Simulation summary

We ran r²SCAN+rVV10 on r²SCAN geometries on the recoil ejection of Cl from the surface of aminated monoclinic HfO2(001), with 3.8 bridging NH2 and 3.8 bridging OH per nm², then modified (added HCl: 1.9 per nm²) (outward normal impulse on the chlorine atom, bound to the surface via 2 hafnium neighbors and recessed 0.96 Å from the highest atom, 1.06 nm² simulation cell at 0 K) (remark: not checked against measurements) and found that its frozen-geometry removal energy E_rem of neutral Cl is 5.68 eV.